Simulation summary

Sc2ZrAs2SeS (space group Pmmm), 1 + 1 superlattice by GGA-PBEsol → volume 21.3 Å³/atom
In2Al2SbAsP2 (space group Pmm2, #25), (3,3) superlattice by PET-OMat-S (machine-learned potential) → volume 26.3 Å³/atom
Li2TaNbO6 (space group R3, #146), (1,1) superlattice by GLLB-SC (remark: doubtful) → mean electron effective mass 1.73 m_e
CoPt2Cu3 (space group P3m1, #156) by MACE-MPA-0 (machine-learned potential) → formation energy -0.05 eV/atom
PtO2, two-dimensional structure, two monolayers stacked with a 180° twist, oxygen above deeper-lying oxygen by HSE06@PBE → ionization energy 8.17 eV
YScAl2N4 (space group Cm, #8) by MACE-MPA-0 (machine-learned potential) → highest zone-centre vibration of the computed cell 629.8 cm⁻¹
ordered Mo0.5W0.5O3 (space group P2_1/m, #11), (2,2) superlattice by DFT-LDA (remark: doubtful: the gap is so narrow that the bands may be crossed or inverted) → computed band gap 0.02 eV
ZrTiSe2S2 (space group P-3m1), 2 + 2 superlattice by rev-vdW-DF2 → volume 22.1 Å³/atom
Bi2S3, two-dimensional structure, bilayer, 0° twist, S atop Bi by PET-OMAD-S+D3(BJ) (machine-learned potential) → binding energy of the two layers 0.510 J/m²
CdBr2, sheet, two layers, turned 180°, Br over a deeper Br by PBE+D3(BJ) → binding energy of the two layers 0.195 J/m²
Y2Ir2MgAl (space group Pmma, #51), (2,2) superlattice by GGA-PBE → formation energy -0.64 eV/atom
RuFe2 (space group Fmmm) by RPBE → net magnetic moment 1.95 μB/atom